Simulation summary

compound  symmetry  case  method  remark  formation energy [eV]
rhombohedral Zr2CSe  R-3m  neutral N(i), supercell size: 28 atoms, reference: pure elements  PET-OMat-S (machine-learned potential)  -  0.76
trigonal WMoS3Se  P3m1  neutral Li(i), supercell size: 24 atoms, reference: pure elements  PBEsol  doubtful: it includes the strain energy of another functional's geometry  -0.47
GeBi4Te7  P-3m1  neutral Ge-on-Bi antisite (site 2 of 2), 36-atom cell, from the pure elements  rev-vdW-DF2  -  0.75
hexagonal Mg5In  P-62m  neutral In(Mg) (next to 2 In and 10 Mg), 36-atom simulation cell, Mg-rich chemical potentials  PBEsol  -  0.20